Calculated properties

## Si-for-Hf substitution in the TiN(001)/a-HfO₂/TiN(001) stack, 1-N/5-O bonded site in the amorphous HfO₂, 3.1 Å from the outer electrode plane at interface 1, 8.6×10¹³ cm⁻²
r2SCAN meta-GGA results
remark: one site in one model; the defect moves or rebonds away from this site; includes a wider rearrangement of the stack; only its sign was checked against measurements
electron barrier shift (positive for an increase in effective work function): -0.10 eV